Computed values

CaGeMoO6 (space group #149)
functional: rVV10
mean electron effective mass: 0.75 electron masses